First-principles data

## 1T-TiS2 monolayer, free-standing, with one top-side S point vacancy and one Hf atom
r²SCAN+rVV10 results
remark: not checked against measurements; the atom pulls one of the sheet's from its place
barrier to cross the sheet from its most stable binding site: 1.24 eV

## Nb adatom on a free-standing 1T-TiS2 monolayer with a nearest-neighbour S divacancy across the layer, one vacancy in the top and one in the bottom face
HSE06+rVV10 on r²SCAN+rVV10 geometries results
remark: not checked against measurements; the empty opening is metastable; assumes that the spin changes freely
barrier to cross the sheet from its most stable binding site: 0.98 eV

## one Nb atom on free-standing monolayer 1H-MoS2 with Re in place of one Mo
HSE06+rVV10 on r²SCAN+rVV10 geometries results
remark: not checked against measurements; assumes that the spin changes freely; a lower state that displaces an atom of the sheet isn't counted
barrier to cross the sheet from its most stable binding site: 2.14 eV

## one Ta atom on free-standing pristine monolayer 1H-MoS2, at 6% biaxial tension
r²SCAN+rVV10 results
remark: not checked against measurements; the top is a crossing of two electronic states
barrier to cross the sheet from its most stable binding site: 1.74 eV

## single Sc atom on freestanding 1H-phase MoSe2 monolayer with both Se atoms removed from each of two neighbouring columns
rev-vdW-DF2 on r²SCAN+rVV10 geometries results
remark: not checked against measurements; assumes that the spin changes freely; leaving the opening costs more
barrier to cross the sheet from its most stable binding site: 1.41 eV

## lone niobium atom on a free-standing one-layer h-BN membrane with a 21.8° pentagon/heptagon tilt grain boundary of the N-N bonded type
HSE06+rVV10 on r²SCAN+rVV10 geometries results
remark: not checked against measurements; the highest hop lies on one face, not in the crossing
barrier to cross the sheet from its most stable binding site: 3.15 eV

## one Mn atom on free-standing pristine monolayer 1H-WSe2, at 6% biaxial tension
RPBE on r²SCAN+rVV10 geometries results
remark: not checked against measurements; assumes that the spin changes freely
barrier to cross the sheet from its most stable binding site: 1.45 eV

## one Al atom on free-standing pristine monolayer 1H-WSe2, at 4% biaxial tension
RPBE on r²SCAN+rVV10 geometries results
remark: not checked against measurements; at its deepest site the atom has taken the place of one W, which it pushed off
barrier to cross the sheet from its most stable binding site: 1.34 eV

## lone vanadium atom on a free-standing one-layer h-BN membrane with a 21.8° pentagon/heptagon tilt grain boundary of the N-N bonded type
r²SCAN+rVV10 results
remark: not checked against measurements
barrier to cross the sheet from its most stable binding site: 2.81 eV

## single Sr atom on freestanding 1H-phase MoS2 monolayer with both S atoms removed from each of two neighbouring columns
RPBE on r²SCAN+rVV10 geometries results
remark: not checked against measurements; assumes that the spin changes freely; a lower state that displaces an atom of the sheet isn't counted
barrier to cross the sheet from its most stable binding site: 5.06 eV

## one Pd atom on free-standing monolayer 1T-ZrS2 with two S vacancies, one in each face and as close as they can be
rev-vdW-DF2 on r²SCAN+rVV10 geometries results
remark: not checked against measurements; the empty opening is metastable
barrier to cross the sheet from its most stable binding site: 0.95 eV

## single Hf atom on free-standing monolayer 1H-MoSe2 with one Se of the top layer substituted by O
r²SCAN+rVV10 results
remark: not checked against measurements; the highest hop lies on one face, not in the crossing; leaving the opening costs more; at its deepest site the atom has taken the place of one Mo, which it pushed off; a lower state that displaces an atom of the sheet isn't counted
barrier to cross the sheet from its most stable binding site: 2.04 eV